{"compound": "ordered Cd0.2Hg0.8S", "space_group": "Cm", "system": "(010) slab, 4.2 Å thick film", "method": "HSE06", "⟨dNN⟩ [Å]": 2.462, "distance between the top and bottom atomic planes of the slab [Å]": 2.450, "minimum interatomic distance [Å]": 2.460}
{"compound": "Al3PAs2", "space_group": "Cmc21", "method": "PBEsol", "bulk modulus B [GPa]": 77}